DFT results

* ligand dissociation step Ru(acac)2* → Ru(acac)* + acac* over Ru(101̄1), acac: acetylacetonate: harmonic transition-state theory on RPBE//rev-vdW-DF2 (remark: close to its periodic image, so may depend on the cell's size; no saddle, and the path may rise further) log10 of the backward rate constant in site⁻¹ s⁻¹ at 300 °C and unit coverages 0.5
* formation of Rh* and Cl* from RhCl* on the Rh(211) surface with O preadsorbed at an areal density of 7.5 nm⁻², in-plane cell area 1.07 nm²: harmonic transition-state theory on rev-vdW-DF2 (remark: this method missed its lab check on clean surfaces' barriers; the barrier may be far too high, as the path may not begin at the reactant's lowest pose; the surface itself rearranges; the layer rearranges into a higher form than its reference, and a lower one may exist) log10 of the backward rate constant in site⁻¹ s⁻¹ at 300 °C and unit coverages 8.2
* the reaction BF3* → BF2* + F* on Ir(211): harmonic transition-state theory on RPBE//rev-vdW-DF2 log10 of the backward rate constant in site⁻¹ s⁻¹ at 300 °C and unit coverages 9.8, log10 γ at 300 °C, γ = reaction probability per gas-surface collision -8.5
* NH₃(a) + F(a) → NH₂(a) + HF(a) step at the silicon-terminated (011) plane of IrSi (indexed with b < a < c): harmonic transition-state theory on r²SCAN+rVV10//rev-vdW-DF2 (remark: the same calculation in rev-vdW-DF2 missed its lab check on barriers; a lower minimum than the products' lies just after the saddle; no saddle was found on the path) log10 of the backward rate constant in site⁻¹ s⁻¹ at 300 °C and unit coverages 11.8